Calculated properties

## SnCu (P6/mmm)
GAM results
heat of formation: 0.10 eV/atom

## VCrNbC3 (C2)
r2SCAN results
near-Fermi-level density of states (DOS, window half-width ≈ 0.4 eV): 0.396 states/eV per atom
DOS spin polarization near E_F: 11.29 %
largest local magnetic moment (spin contribution): 2.187 Bohr magnetons

## Sc4AlGaN2 (P-6m2), fixed Sc4InGaN2 cell
PBEsol results
near-Fermi-level density of states (DOS, window half-width ≈ 0.2 eV): 0.562 states/eV per atom

## TlPF6 (R-3m)
DD-RSH-CAM results
theoretical minimum vertical band gap: 10.09 eV

## Ru3Ga (Fm-3m), fixed Fe3Ga cell
SevenNet-l3i5 (machine-learned potential) results
remark: without LO-TO splitting
maximum zone-center phonon frequency (no LO-TO splitting): 268 cm⁻¹

## TmBi2O4Br (P4/mmm), (001) plane strained biaxially by -0.75%
HSE06 results
magnetization M: 0.25 Bohr magnetons per atom

## Ca2ZnO2I2 (C2/m)
HSE06 results
theoretical band-gap energy: 4.11 eV

## Cs2MoOF5 (I4mm), (001) plane strained biaxially by -3.6%
PBEsol0 results
remark: without LO-TO splitting
maximum zone-center phonon frequency (no LO-TO splitting): 993 cm⁻¹